Mn4Co5Ga [R-3m]; r2SCAN meta-GGA (remark: the magnetic order is undecided); largest atomic moment 3.16 μB; magnetisation 0.00 T; size of the spin polarisation at Fermi level 0.00 %; lead of parallel spins over the best other order -2 meV per magnetic atom
hexagonal Fe2P; r2SCAN meta-GGA; density 7.21 g/cm³; energy above competing phases 19 meV/atom; cohesive energy 4.54 eV/atom; states at Fermi level 0.45 per eV per atom [experimental value: density = 6.8 g/cm³ (300 K)]
YCo2Si [Pnma]; r2SCAN meta-GGA; shear modulus 54 GPa; Young's modulus 141 GPa
Cr3NbS8 [R-3m]; r2SCAN meta-GGA; net moment 0.59 μB per atom
AlAsSe3 [Cmc21]; HSE06 hybrid DFT; computed least direct gap 1.93 eV
LiTeO2Br [P21/m]; AFQMC on cohesion (against r2SCAN); correction by AFQMC to the cohesive energy 0.00 eV per atom
Sc4HfN4 [R-3m], (10-17) surface; r2SCAN meta-GGA; work function 2.63 eV
blue gold (AuIn2); r2SCAN meta-GGA; relative energy of the rutile form 152 meV per atom
Zr2Co2Zn [Immm]; r2SCAN meta-GGA; energy of formation -0.27 eV per atom
sulvanite-type Cu3VTe4 [P-43m]; r2SCAN+rVV10; density 6.25 g/cm³; energy above competing phases -26 meV/atom; cohesive energy 3.69 eV/atom
half-Heusler VRuSb [F-43m]; the RPA on a second structure type (on r2SCAN's orbitals); relative energy of the ZrBeSi-type form by the RPA 494 meV per atom; absolute RPA energy difference from the ZrBeSi-type form 494 meV per atom
Chevrel-phase AgMo6Se8; r2SCAN meta-GGA; energy of formation -0.56 eV per atom